{"formula": "S substitution for Rh at the coincidence-lattice interface between RhAl(110) and O-terminated α-quartz SiO2(0001)", "case": "1 solute per 1.25 nm², 10:6 surface unit cell match, twist angle 0°, SiO2 strain 0.9% and -1.1%", "xc": "DFT (PBEsol)", "remark": "the same calculation in r2SCAN missed its lab check; an idealized interface, with no sites tried inside the SiO2; the partner has distorted; the fracture surfaces are metastable; the conductor would break within itself first; the bare oxygen-rich face may have a lower form", "Rice-Wang change in the work of separation per solute atom (negative if embrittling) (solute on the RhAl fracture surface) [eV]": -0.79}